Task: estimate the revPBE result for hexagonal BaTaS3 (P63/mmc, no. 194).
Answer: computed VBM–CBM gap 0.00 eV